Cd3BeSe4 (P-43m), (210) surface, ending in Se over 2 Cd, from the bulk band edges by r2SCAN+rVV10 -> ionisation energy 6.18 eV